orthorhombic WMoIrCo (Pmmm, orthorhombic); HSE06; volume 13.7 Å³ per atom
tetragonal Be2CdHgSe4 (I-4, tetragonal); PBEsol; calculated band gap 1.30 eV
hexagonal Pt3Al (P-6m2, hexagonal); r²SCAN (remark: doubtful); mean Fermi velocity 7.140 10⁵ m/s
rhombohedral Ta4W (R-3m, rhombohedral), -3% uniaxial strain along [11-20]; PBEsol; calculated band gap 0.00 eV
rhombohedral Na2ScInBr6 (R3, rhombohedral); PBEsol; volume 30.9 Å³ per atom
GaAlAsSb (Pmm2), at 1.5 GPa; PBEsol+D3; volume 25.2 Å³ per atom
hexagonal LaNi3Cu2 (P6/mmm, hexagonal), +2.4% biaxial strain in the (0001) plane; PBEsol; lowest optical phonon at the zone centre (negative if imaginary) 55.23 cm⁻¹
tetragonal HfSiSe4 (I41/amd, tetragonal); r²SCAN; calculated band gap 1.10 eV
tetragonal AgBiW2O8 (I-4, tetragonal); LDA; mean electron effective mass 1.23 electron masses
hexagonal NaCuS (P63/mmc, hexagonal); LDA; formation energy -0.75 eV per atom
γ-GeTe (Pnma, orthorhombic), +1% biaxial strain in the (001) plane; r2SCAN+rVV10 (remark: without LO-TO splitting); highest zone-center phonon frequency 159 cm⁻¹ [experimental value: unstrained GeTe (rhombohedral, R3m): highest zone-centre phonon = 123 cm⁻¹ (A1 mode, Raman)]
chalcopyrite ZnGeSb2; PBEsol; lowest optical phonon at the zone centre (negative if imaginary) 47.61 cm⁻¹
WC-type RuB, +2% biaxial strain in the (10-10) plane, other dimensions held; PBEsol; lowest optical phonon at the zone centre (negative if imaginary) 503.2 cm⁻¹
monoclinic CaO2 (C2/c, monoclinic), +1% uniaxial strain along [010]; LDA; calculated smallest direct gap 3.048 eV
rhombohedral ordered HgSe0.75Te0.25 (R3m, rhombohedral), -1.2% biaxial strain in the (11-20) plane; Stillinger-Weber (force field); volume 29.1 Å³ per atom
YAl2 (P6/mmm), -1% biaxial strain in the (0001) plane; LDA; lowest optical phonon at the zone centre (negative if imaginary) 150.9 cm⁻¹
Ba2Y2LiAg3 (I4mm), -1.5% uniaxial strain along [001]; HISS; calculated band gap 0.00 eV
monoclinic CsK2TlCl4 (P2/m, monoclinic); HISS; elastic Debye temperature 161.5 K
full-Heusler Ba2AuSb; PBEsol; volume 33.4 Å³ per atom
monoclinic AuAlSSe (Pm, monoclinic); rVV10; volume 24.0 Å³ per atom
monoclinic Rb2NaInCl4 (P2/m, monoclinic), on the lattice of Rb2NaInBr4; vdW-DF2; calculated smallest direct gap 3.347 eV
tetragonal ordered Si0.125Ge0.875 (I-42m, tetragonal); PBEsol (remark: without LO-TO splitting); highest zone-center phonon frequency 380 cm⁻¹
tetragonal LiTlCd2F4Cl2 (I4mm, tetragonal), at 1 GPa; HSE06; calculated smallest direct gap 4.822 eV
orthorhombic HfTi2AlC4 (Pmmm, orthorhombic), on the lattice of HfZr2AlC4; r²SCAN; mean distance to the nearest neighbour 2.288 Å; mean distance from the Ti site to its 6 nearest neighbours 2.309 Å